NiCu2Al2, (0001) film, about 10 Å thick (on the ordered crystal's own axes), with Mn for the outermost Al
functional: r2SCAN
work function: 4.27 eV

orthorhombic MgPb₄S₄Se(100) surface (Imm2, no. 44), 6.1 Å film
functional: revTPSS
remark: doubtful
work function: 4.08 eV

rhombohedral lanthanum platinum selenide La₂PtSe(10-10) surface (R-3m, no. 166), 12.0 Å film
functional: r2SCAN
work function: 3.17 eV

tetragonal Ti₄RuPd intermetallic (P4/mmm, no. 123), (110) surface plane, 6.5 Å film
functional: r2SCAN
work function: 4.17 eV

Hf2TiIrO8, (010) film, about 10 Å thick ({110} on the underlying tetragonal axes), with Se for the outermost O
functional: LDA
work function: 5.48 eV

FeCu2Al4 (R-3m), (0001) surface, 13.2 Å film
functional: r2SCAN
work function: 4.43 eV

tetragonal scandium bismuth selenide Sc₅Bi₄Se(110) surface (I4/mmm, no. 139), 11.7 Å film
functional: r2SCAN+SOC
work function: 3.85 eV

trigonal copper zinc arsenide CuZnAs(0001) surface (P-3m1, no. 164), 14.4 Å film
functional: r2SCAN
work function: 5.17 eV

CaZnAsCl, Te substituting for Cl in a sheet, 1 in 8
functional: PBEsol
remark: doubtful
work function: 4.98 eV

vanadium telluride V₂Te₃, Bi atom occupying a Te lattice site (Bi_Te) (site 1 of 3) in a sheet, 8.33% Bi
functional: r2SCAN
remark: doubtful
work function: 4.59 eV

TaNb3C2 (Pmn21), (100) surface, 7.7 Å film
functional: r2SCAN
work function: 3.35 eV

rhombohedral Mo₃Co₃Al₂ intermetallic (R32, no. 155), (10-10) surface plane, 6.0 Å film
functional: r2SCAN
work function: 4.55 eV

BaIrIn2 (R3m), (11-20) surface, 4.7 Å film
functional: HSEsol
work function: 2.82 eV

trigonal RuRh₂Ga₃ intermetallic (P-3m1, no. 164), (10-10) surface plane, 11.0 Å film
functional: HSEsol
work function: 4.58 eV

ScGa (Cmcm), (100) surface, 4.0 Å film
functional: r2SCAN+SOC
work function: 3.40 eV

trigonal CoTeS (P3m1, no. 156), nanosheet, 1 layer
functional: HSE06
remark: doubtful
work function: 4.89 eV

tetragonal Sc₄AgZn₅ intermetallic (P4/mmm, no. 123), (110) surface plane, 6.9 Å film
functional: r2SCAN
work function: 3.96 eV

CuGe2As3 (Imm2), (100) surface, 7.9 Å film
functional: LDA
work function: 5.03 eV

rhombohedral zirconium titanium arsenide ZrTiAs₂(11-20) surface (R3m, no. 160), 3.7 Å film
functional: BLYP
work function: 3.78 eV

Zr₃S₂Se₄, Sb atom occupying a Se lattice site (SbSe) (site 1 of 2) in a sheet, 1 in 12
functional: TASK
remark: doubtful
work function: 5.78 eV

rhombohedral Fe₃Ga₂ intermetallic (R-3m, no. 166), (10-11) surface plane, 16.7 Å film
functional: EV93
work function: 3.86 eV

Ta4FePt (P4/mcc), (101) surface, 7.9 Å film
functional: r2SCAN
work function: 4.36 eV

monoclinic LaY₅Bi₆ intermetallic (C2/m, no. 12), (010) surface plane, 6.7 Å film
functional: r2SCAN
work function: 3.88 eV

trigonal hafnium titanium nitride HfTiN₂(10-10) surface (P-3m1, no. 164), 6.2 Å film
functional: LDA
work function: 3.86 eV

monoclinic Hf₂TaS₃Te₃ (Cm, no. 8), nanosheet, 2 layers
functional: HSE03
remark: doubtful
work function: 4.68 eV

tetragonal SrMgZnGa₂ intermetallic (I-4m2, no. 119), (100) surface plane, 4.4 Å film
functional: HSE12s
remark: doubtful
work function: 2.94 eV

orthorhombic Sc₃GeTe₂(001) surface (Fddd, no. 70), 12.0 Å film
functional: r2SCAN
work function: 3.69 eV

tetragonal CaRhIrSn₂ intermetallic (P4/nmm, no. 129), (100) surface plane, 6.6 Å film
functional: r2SCAN
work function: 3.99 eV

hexagonal hafnium palladium silicide HfPdSi(10-10) surface (P-62m, no. 189), 18.9 Å film
functional: r2SCAN
work function: 4.22 eV

tetragonal strontium niobium oxide Sr₂NbO₄(100) surface (I4/mmm, no. 139), 6.0 Å film
functional: PBEsol
work function: 2.12 eV

tetragonal titanium niobium nitride Ti₄NbN₄(100) surface (I4/m, no. 87), 6.7 Å film
functional: HSE06
work function: 2.75 eV

GeGaSbSe, Au substituting for Ge in a sheet, 1 in 9
functional: r2SCAN
remark: doubtful
work function: 4.92 eV